With r²SCAN with semicore states, we obtain for an In atom (bonded to 5 O at 2.00 to 2.15 Å) in amorphous InGaZnO4 of low density (5.53 g/cm³) (defect-free, quenched sample 6) (remark: such values missed their lab check, which had only other elements; a learned potential made the glass) a C_Q (e²qQ/h) of ¹¹⁵In of 195 MHz.